Simulation summary

GGA-PBEsol gives a (0001) film of Gd2O3 (about 12 Å thick) a magnetic moment of 2.8 μB per atom. vdW-DF-C09 gives CrIr₃ in P6₃/mmc, hexagonal a magnetic moment of 0.1 μB per atom.